Simulation summary

Q: What does rev-vdW-DF2//r2SCAN+rVV10 give for SOCl$_{2}$(ads) on bare monoclinic-phase HfO$_{2}$($\bar{1}$11) (coverage 0.76 per nm², reacted: split into SOCl (on Hf and O) and Cl (on Hf), 1 S-Cl bond opened) (remark: not checked against measurements; other products may be lower)?
A: The energy change on reactive adsorption of the gas-phase molecule (negative if exothermic) is -2.69 eV.

Task: estimate the HSE06-D3//r2SCAN+rVV10 result for CO adsorbed on GaN(10-10), with one OH on each top Ga and one H on each top N (coverage 1.01 per nm², reacted: CHO2 (with OH from the surface, on Ga)) (remark: not checked against measurements; other products may be lower).
Answer: energy change on reactive adsorption of the gas-phase molecule (negative if exothermic) -0.38 eV